Relaxed structures from a DFT study of the reaction ScCl3* → ScCl2* + Cl* on Al/Sc-terminated Al3Sc(111) precovered with 8.6 CH3 per nm²

They can include metastable forms and reference structures, such as a clean host or a free molecule. Learned potentials proposed many of the starting structures, and made any amorphous part.

A slab (Al48C10H30Sc16), relaxed in rev-vdW-DF2 with the first 32 atoms held:
104
Lattice="11.5808 0 0 -5.7904 10.0292 0 0 0 25" pbc="T T F"
Sc 0 0 6
Al 2.895 0 6
Sc 5.79 0 6
Al 8.686 0 6
Al -1.448 2.507 6
Al 1.448 2.507 6
Al 4.343 2.507 6
Al 7.238 2.507 6
Sc -2.895 5.015 6
Al 0 5.015 6
Sc 2.895 5.015 6
Al 5.79 5.015 6
Al -4.343 7.522 6
Al -1.448 7.522 6
Al 1.448 7.522 6
Al 4.343 7.522 6
Al 1.448 0.836 8.364
Al 4.343 0.836 8.364
Al 7.238 0.836 8.364
Al 10.133 0.836 8.364
Sc 0 3.343 8.364
Al 2.895 3.343 8.364
Sc 5.79 3.343 8.364
Al 8.686 3.343 8.364
Al -1.448 5.85 8.364
Al 1.448 5.85 8.364
Al 4.343 5.85 8.364
Al 7.238 5.85 8.364
Sc -2.895 8.358 8.364
Al 0 8.358 8.364
Sc 2.895 8.358 8.364
Al 5.79 8.358 8.364
Al 5.812 1.646 10.727
Al 0.005 1.662 10.724
Sc 8.673 1.698 10.717
Al 1.437 4.204 10.723
Al 4.328 4.178 10.74
Al -2.862 6.668 10.748
Al 2.92 6.668 10.683
Sc 5.804 6.701 10.734
Al -4.343 9.185 10.714
Al 4.344 9.21 10.683
Sc 2.891 1.677 10.764
Al -1.477 4.176 10.76
Al 7.235 4.222 10.757
Sc 0.013 6.693 10.803
Al -1.415 9.225 10.752
Al 1.464 9.181 10.77
Al 3.037 9.996 12.944
Al 1.321 2.392 13.023
Al 7.12 2.444 13.033
Al 4.316 2.642 13.046
Al 4.203 7.47 12.976
Al -4.379 7.663 13.048
Al 10.045 2.56 13.113
Al 0.106 4.951 13.06
Sc 2.863 4.995 13.114
Al 5.838 5.065 13.127
Al -1.546 7.45 13.084
Al -2.753 10 13.056
Sc 5.793 10.011 13.076
Sc 5.827 0.004 13.204
Sc 8.656 5.028 13.217
Al 1.494 7.626 13.163
C 0.845 1.549 14.913
C 3.782 3.428 14.946
C 1.07 5.104 14.95
C 6.416 8.405 14.9
C 3.841 0.026 14.997
C 6.939 1.571 14.955
C -1.966 6.772 15.033
H 5.453 8.949 15.043
H -0.091 0.986 15.119
C 9.634 3.251 15.052
C 6.566 5.101 15.092
C 1.247 8.326 15.102
H 3.773 4.51 15.198
H 1.974 5.713 15.166
H 7.775 0.961 15.327
H -1.015 9.544 15.283
H 6.004 1.165 15.374
H 0.645 2.486 15.449
H 8.759 3.853 15.353
H 7.494 5.582 15.436
H -1.954 5.725 15.379
H 0.274 5.672 15.45
H 6.184 7.438 15.359
H 2.298 8.406 15.43
H 0.794 9.275 15.415
H 1.653 1.044 15.457
H 3.829 0.996 15.51
H 9.451 2.282 15.543
H 7.03 2.533 15.476
H 2.928 2.966 15.458
H 4.687 3.078 15.466
H -1.07 3.695 15.54
H 1.179 4.171 15.515
H 5.76 5.713 15.529
H -1.083 7.208 15.524
H -2.836 7.26 15.494
H -2.696 9.422 15.498
H 6.495 4.135 15.602
H -4.433 8.894 15.559
H 0.763 7.562 15.725
